Calculated properties

formula & symmetry & system & functional & remark & defect formation energy with E$_F$ halfway between the VBM and CBM [eV] & favoured charge state with the Fermi energy at the middle of the band gap [e] \\
\hline
HfO2 & Pca21 & In on Hf's site, with the pure elements as reservoirs & rev-vdW-DF2 with HSE06 band edges & not checked against measurements & 5.93 & -1 \\
c-BP & - & P-site Sn (SnP), atoms exchanged with reservoirs of the pure elements & r2SCAN with HSE06 band edges & not checked against measurements & 3.75 & -1 \\
B-Ta$_2$O$_5$ & - & Ta-site Gd (GdTa), atoms exchanged with reservoirs of the pure elements & rev-vdW-DF2 with HSE06 band edges & the guest's 4f shell is frozen; not checked against measurements & 1.59 & -2 \\
B20 RuSi & - & Si-site Se (SeSi), atoms exchanged with reservoirs of the pure elements & rev-vdW-DF2 with HSE06 band edges & an unsure finite-size correction; not checked against measurements & 2.46 & 2 \\